Computed values

crystal	functional	remark	κAF at 600 K [W/(m·K)]
amorphous AlSiOxNy (Al:Si = 65:35, O:N = 82:18)	r2SCAN+rVV10	a learned potential made the glass; this method failed its lab check; its conductivities tend to be low	1.59
amorphous O₇Si₉₃ (ρ = 2.376 g/cm³)	r2SCAN+rVV10	a learned potential made the glass; this method failed its lab check; its conductivities tend to be low	0.788